Computed values

We ran r2SCAN+rVV10 on tetragonal (P42/nmc) ZrO2 co-doped with 3.12 at.% Gd and 3.12 at.% Nb (cation basis) (zero pressure, one Zr30GdNbO64 SQS) and found that its effective coordination number of Gd is 7.7, its mean bond length of Gd is 2.326 Å, its effective coordination number of Zr is 6.6, its mean bond length of Zr is 2.154 Å, its effective coordination number of Nb is 4.2 and its mean bond length of Nb is 1.918 Å.
When CHCNH2(a) → CCNH2(a) + H(a) on NiSi(111)-Ni/Si is calculated with rev-vdW-DF2 (remark: not checked against measurements), the reaction energy (each species adsorbed separately) is 0.33 eV.
When the [MoO3(C3H2O4)(H2O)]²⁻ dianion in the aqueous phase (distorted octahedral, singlet, ligand bound by 2 carboxyl O; ligand, in any protonation state: malonate) is calculated with B3LYP-D4/C-PCM with no outer waters, the bond length from Mo to the ligand's carboxyl O is 2.200 Å, the shortest bond length from Mo to oxo is 1.737 Å, the longest bond length from Mo to oxo is 1.745 Å and the bond length from Mo to water is 2.436 Å.
When an O atom (bonded to 1 Ga and 3 Zn; 3.04 Å from the defect) at an O vacancy holding one H (charge -1; as H on metal; the missing O was bonded to 2 Ga and 2 Zn; nearest metals Ga at 1.8 Å, Ga at 2.2 Å, Zn at 2.4 Å, Zn at 2.6 Å and Zn at 2.9 Å) in amorphous In-Ga-Zn-O (In:Ga:Zn = 1:3:6) is calculated with DFT (r2SCAN) (remark: not checked against measurements; a learned potential made the glass; metals trap two of the electrons, and in HSE06 such forms are almost never as stable as charge +1; without the cell's charged background, about 0.2 eV higher per unit of positive charge; with the core hole its sign may differ), the initial-state O 1s binding-energy shift (relative to its element's mean in the defect-free film) is 0.17 eV and the initial-state O 1s binding-energy shift (relative to the same atom without the defect) is -0.04 eV.
When isolated Hf atom on defective free-standing ML 1H-MoS2 (one V_S, upper S sublayer) (deposited from above, final relaxed position) is calculated with r2SCAN+rVV10, the Bader charge of Hf is 1.37 e, the Hirshfeld moment of Hf is 0.00 μB, the net spin moment is 0 μB and the shortest Hf-Mo distance is 2.69 Å.
We ran hybrid DFT (HSE06) on Ta at an interstitial site (Ta(i)) in rutile TiO2 (No. 136) (remark: a lower state may be missing; spin-orbit coupling matters here, and is left out; a less sure level; less sure for a partly filled d or f shell; an unsure finite-size correction; the host's gap is unsure; the guest may have taken a host atom's site; this method missed its lab check) and found that its transition level above valence band (+5/+4) is 3.12 eV and its transition level below conduction band (+5/+4) is 0.29 eV.
We ran PBEsol + transition-state theory with r2SCAN vibrations on the Si vacancy on Rh-terminated Pnma Rh2Si(100) (unreconstructed surface, lowest-energy termination) (remark: the same calculation in r2SCAN missed its lab check on pure metals' adatoms) and found that its log10 of the defect's own diffusion coefficient in cm²/s at 300 °C (across [010]) is -20.8, its log10 of the surface mass-transport diffusivity δD in cm³/s at 100 °C (across [010], stoichiometric crystal) is -51.1, its log10 of the surface mass-transport diffusivity δD in cm³/s at 300 °C (across [010], stoichiometric crystal) is -36.2 and its log10 of the surface mass-transport diffusivity δD in cm³/s at 400 °C (across [010], stoichiometric crystal) is -32.1.
We ran r2SCAN with semicore states on an O atom (bonded to 2 In and 1 Ga at 1.83 to 2.11 Å) in underdense amorphous InGaZnO4 of density 5.53 g/cm³ (pristine structure from quench run 2) (remark: such values missed their lab check; a learned potential made the glass) and found that its quadrupole coupling C_Q of ¹⁷O is 5.47 MHz.
We ran LAK on r2SCAN geometries on an O atom (bonded to 1 In and 3 Ga at 1.84 to 2.52 Å) in amorphous In-Ga-Zn-O (In:Ga:Zn = 1:2:1) (pristine structure from quench run 2) (remark: such values missed their lab check; a learned potential made the glass) and found that its quadrupole coupling C_Q of ¹⁷O is 3.83 MHz.
When the aqueous cleavage of the Si-N bond of Si(OSiH3)(NH2)2-NHSiH3 (a cluster model of silicon oxynitride) by water (helped by H3PO4) (3 further explicit waters, etchant at 1 mol/L, associative path) is calculated with ωB97M-V/SMD//B3LYP-D4 (remark: this method missed its lab check), the Gibbs energy of the fourth intermediate relative to the separated reactants (adduct, 25 °C) is -44.7 kJ/mol, the Gibbs energy of the fifth transition state relative to the separated reactants (Si-O breaks, 25 °C) is -21.0 kJ/mol, the Gibbs energy of the fifth intermediate relative to the separated reactants (adduct, 25 °C) is -44.1 kJ/mol, the Gibbs energy of the sixth transition state relative to the separated reactants (2 H transfers, 25 °C) is 1.2 kJ/mol, the Gibbs energy of the sixth intermediate relative to the separated reactants (adduct, 25 °C) is -6.0 kJ/mol and the Gibbs energy of the seventh transition state relative to the separated reactants (H transfer, 25 °C) is -3.7 kJ/mol.
When the reaction HCOOH → O2CH* + H* (by O-H scission) on bare (110) face of molybdenum (lateral cell area: 1.12 nm²) is calculated with RPBE//r2SCAN+rVV10 (remark: r2SCAN+rVV10 missed its lab check on barriers), the activation barrier (from the adsorbed state) is 0.59 eV and the transition-state energy (relative to the separated reactants) is -0.07 eV.
When a parallel bilayer of SnS2 on HfS2 sliding from AbC AbC to AbC BcA stacking (sites lettered from the bottom, anions in capitals, strained to a common lattice) is calculated with r2SCAN+rVV10 (remark: not checked against measurements), the sliding barrier (out of AbC AbC stacking) is 19.43 meV per unit cell, the sliding barrier per area (out of AbC AbC stacking) is 1.693 meV/Å², the sliding barrier (out of AbC BcA stacking) is 8.37 meV per unit cell and the peak interlayer shear stress (out of AbC AbC stacking) is 364 MPa.
We ran hybrid DFT (HSE06) on C on S's site in free-standing monolayer PdS2 (pentagonal) (remark: such values missed their lab check) and found that its transition level above valence band (0/-1) is 2.41 eV, its transition level below conduction band (0/-1) is -0.22 eV and its transition level relative to the vacuum level (0/-1) is -3.79 eV.
We ran DFT (r2SCAN) on an O atom (bonded to 2 In and 2 Zn; 3.40 Å from the defect) at interstitial H (charge +1; as a hydroxyl; nearest metals Zn at 2.4 Å, Zn at 2.6 Å, In at 2.6 Å, In at 2.8 Å and In at 3.0 Å) in amorphous In-Zn oxide (In:Zn = 1:1) (remark: such values missed their lab check; a learned potential made the glass) and found that its quadrupole coupling C_Q of ¹⁷O is 2.51 MHz and its field-gradient asymmetry η is 0.51.
When a surface Zr atom (bonded to 5 O, and to 2 F of the adsorbate; 0.7 Å below the adsorbate-free surface's top heavy atom; one of 2 alike) beside reacted F2 (split into 2 × F (on Zr)) on pristine monoclinic ZrO2(-111) (at a coverage of 0.75/nm²) is calculated with r2SCAN+rVV10 (remark: other products may be lower), the shortest bond length Zr-O is 1.99 Å, the longest bond length Zr-O is 2.22 Å, the shortest bond length Zr-F (to the adsorbate) is 2.36 Å and the longest bond length Zr-F (to the adsorbate) is 2.45 Å.
We ran rev-vdW-DF2 on the dissociation of adsorbed CH2CHC(O)CHCHCHC into adsorbed CH2CHC(O)CHCCHC and H on Ni(111) (remark: this method missed its lab check; close to its periodic image, so may depend on the cell's size) and found that its activation barrier from the adsorbed reactant is 0.78 eV.
When the reaction N-H* + Hf(NEt2)4 → N-Hf(NEt2)3* + HNEt2 (first ligand exchange) on (0001) surface of β-Si3N4 covered by 6.0 NH2 and 6.0 NH per nm² (1.50 nm² slab cell) is calculated with rev-vdW-DF2//r2SCAN+rVV10 (remark: r2SCAN+rVV10 missed its lab check on barriers), the activation barrier (from the adsorbed state) is 1.25 eV, the transition-state energy (relative to the separated reactants) is 0.46 eV and the reverse barrier (from the adsorbed products) is 0.19 eV.
We ran B2GP-PLYP-D3(BJ)//ωB97X-D3(BJ) on dissociative electron attachment to gas-phase HfBr2 yielding Br⁻ and HfBr (remark: not checked against measurements; spin-contaminated) and found that its thermochemical threshold energy at 0 K is 1.41 eV.
We ran RPBE//rev-vdW-DF2 on the surface reaction CH3C(CH2)N(ads) + O(ads) → CH3C(CH)N(ads) + OH(ads) on Co(0001) (remark: not checked against measurements) and found that its reaction energy (each species adsorbed separately) is 0.32 eV.
When interstitial H in an W(110)-electroded amorphous HfO2 stack with an areal O excess of 6.2 nm⁻² (1.2 Å from the outermost electrode layer at interface 1, areal density 8.8×10¹³ cm⁻²) is calculated with hybrid DFT (HSE06) (remark: one site in one model), the number of Bader electrons that the electrode gains from the defect is -0.33 and the Bader charge of the H atom is -0.41 e.
We ran DFT (r2SCAN) on cobalt impurity at the CSL Σ9 (114)[1-10] symmetric tilt boundary in fcc rhodium (1 solute atom per 1.23 nm²) (remark: this method missed its lab check) and found that its segregation energy from a substitutional site in bulk Rh (negative if bound) (most stable site) is -0.19 eV.
We ran DFT (LDA) on ZrO2:Ce (12.5 cat%) in the monoclinic P21/c phase (ε_xx = ε_yy = -2% referred to the polar phase's (001) plane, this phase's own lowest-energy orientation, one SQS realization, Zr28Ce4O64) (remark: not checked against measurements; the monoclinic phase is strongly distorted) and found that its mean static permittivity (at fixed strain) is 21.4, its static permittivity normal to the film (at fixed strain, with its long axis along the film's normal and its twofold axis in the film's plane) is 19.7, its mean optical permittivity is 5.59, its lowest principal static permittivity (at fixed strain) is 19.7, its middle principal static permittivity (at fixed strain) is 20.1 and its highest principal static permittivity (at fixed strain) is 24.6.
When the reaction Ru(CH2CHCH2)2(cod)(g) + 3/2 (CH3)3CNH2(g) → Ru(s) + 37/6 CH3CHCH2(g) + 3/2 HCN(g) (cod: 1,5-cyclooctadiene) is calculated with ωB97M-V with measured sublimation enthalpies (remark: this method missed its lab check), the reaction enthalpy at 298 K is 2.63 eV.
We ran optB88-vdW//r2SCAN+rVV10 on the reaction HfCl4 → HfCl3* + Cl* on amorphous Ta2O5 with 4.7 OH per nm² (1.27 nm² cell) (remark: r2SCAN+rVV10 missed its lab check on barriers; an unconfirmed saddle; one patch of a glass that a learned potential made; the slab has a lower form) and found that its activation barrier (from the adsorbed state) is 0.76 eV and its transition-state energy (relative to the separated reactants) is -1.33 eV.
When LiAg2Ge (lithium silver germanide) (No. 225) is calculated with DFT (PBEsol) (remark: not checked against measurements), the ballistic conductance per area (across the (001) plane) is 0.645 ×10¹⁵ S/m², the ballistic conductance per area (across the (110) plane) is 0.641 ×10¹⁵ S/m², the ballistic conductance per area (across the (111) plane) is 0.646 ×10¹⁵ S/m² and the ballistic conductance per area (mean over all planes) is 0.643 ×10¹⁵ S/m².
When N on O's site in beta-Ga2O3 (C2/m) (charge +2, at a 3-fold site of O, C1 symmetry) is calculated with RPBE at r2SCAN's lattice, the bond length N-O (at the defect) is 1.369 Å.
When a defect pair of N substituting for O and Ga substituting for In (N(O)–Ga(In)) in bixbyite In2O3 (charge -1, on the In site with 6 O at 2.18 Å, atom: Ga with 1 N at 1.98 Å and 5 O at 2.09 to 2.11 Å, part of the defect) is calculated with r2SCAN ΔSCF (remark: such values missed their lab check, which had only other elements), the core-level Ga 2p binding-energy shift (relative to Ga on In's site at charge 0) is -0.68 eV, the initial-state part of the Ga 2p shift (relative to Ga on In's site at charge 0) is -0.55 eV and the final-state (screening) part of the Ga 2p shift (relative to Ga on In's site at charge 0) is -0.13 eV.
When amorphous indium gallium oxide (2:1 In:Ga) with one O replaced by N (first shell of the O site before the defect is introduced: Ga at 1.90 Å, In at 2.03 and 2.18 Å) is calculated with hybrid DFT (HSE06) (remark: a learned potential made the glass; not checked against measurements, and a related check on crystals missed; one site in one model), the transition level above valence band (+1/-1) is 2.30 eV.
When Bi on Si's site next to C on Si's site in diamond cubic Si (Fd-3m) (charge 0, C3v symmetry, local vibrational mode: the only one, 2-fold degenerate) is calculated with DFT (r2SCAN), the share of the mode's kinetic energy (on the defect's C) is 0.80, the share of the mode's kinetic energy (on a Si 1.93 Å from the defect's C, the higher in share of 2 such) is 0.06, the share of the mode's kinetic energy (on a Si 1.93 Å from the defect's C, the lower in share of 2 such) is 0.06 and the share of the mode's kinetic energy (on a Si 1.94 Å from the defect's C) is 0.06.
When an O atom (bonded to 1 Ga at 1.85 Å, 1 Zn at 1.85 Å and 1 In at 2.08 Å; 6.3 Å into the amorphous InGa3Zn2O8 from the interface) in a stack of a-HfO2/a-InGa3Zn2O8 stack is calculated with hybrid DFT (HSE06) (remark: one small model of the interface), the intrinsic-atomic-orbital (IAO) charge of O (ground state) is -0.96 e.
We ran r2SCAN-D4//ωB97X-D3(BJ) on the gas-phase dissociative ionization e⁻ + MeSO3H → SO2(OH) + CH3⁺ + 2 e⁻ (parent molecule: methanesulfonic acid) (remark: not checked against measurements) and found that its thermochemical threshold energy at 0 K is 13.09 eV.
We ran HSE06 on r2SCAN geometries on a Ga atom (neighbours O at 1.83, 1.86, 1.98 and 2.01 Å; nearest metal Ga at 2.77 Å; 1.79 Å from the defect) at an O vacancy (charge +1; the missing O was bonded to 1 In and 2 Ga; nearest metals Ga at 1.8 Å, Ga at 1.8 Å, In at 2.5 Å, Ga at 3.0 Å and Zn at 3.2 Å) in amorphous In-Ga-Zn-O (In:Ga:Zn = 1:3:2) (remark: a learned potential made the glass; this form is never the stable one in HSE06) and found that its net s spin on the atom (in its PAW sphere) is 0.037 electrons, its net p spin on the atom (in its PAW sphere) is 0.068 electrons and its net d spin on the atom (in its PAW sphere) is 0.019 electrons.